HSE06 hybrid DFT run on Ag2BaS2Se2Sn (C2), -2% biaxial strain in the (001) plane finished: lattice constant a = 10.67 Å, lattice constant b = 7.290 Å, lattice constant c = 7.036 Å, density = 5.414 g/cm³, mean distance to the nearest neighbour = 2.564 Å, shortest distance from Ag to its first shell of neighbours = 2.477 Å